Computed values

[PBE0-D3(BJ)/SMD//B3LYP-D4] the aqueous cleavage of the P-O bond of PO(OH)2-OSi(OH)3 (a cluster model of phosphosilicate glass) by HF, 3 further explicit waters, etchant at 1 mol/L, associative path (remark: this method missed its lab check): G_rel of the reactant complex (RC) at 25 °C, with the infinitely separated reactants set to zero = -22.6 kJ/mol